Calculated properties

α-cristobalite SiO$_2$(101) slab with 4.9 single Si–OH groups per square nanometer of surface, reaction O-SiI3* + H2O → O-SiI2(OH)* + HI (co-reactant's ligand exchange; following O-H* + SiI4 → O-SiI3* + HI; the grafted Si is bonded to one O of the surface), periodic cell with a 1.63 nm² cross section | transition-state theory on HSE06-D3(BJ)//r2SCAN+rVV10 with a CCSD(T) cluster correction (remark: r2SCAN+rVV10 missed its lab check on barriers) | decadic logarithm of the unimolecular rate constant (s⁻¹) for reaction of the adsorbed complex at 300 °C: 2.9 | decadic logarithm of the unimolecular rate constant (s⁻¹) for reaction of the adsorbed complex at 400 °C: 4.2
F-terminated m-HfO$_2$($\bar{1}$11) (18.3 F nm⁻²), ligand transfer F* + CH3COOH → CH3COO* + HF, which hands CH3COO to a top Hf atom (originally bonded to 5 F and 3 O), lateral cell area of 1.31 nm² | r2SCAN+rVV10 (remark: not checked against measurements; includes a rearrangement after desorption; other bonds change too; the ligand ends on another atom; the starting site has a lower form; the surface is metastable, as it has a lower form) | E$_{des}$(product): 0.04 eV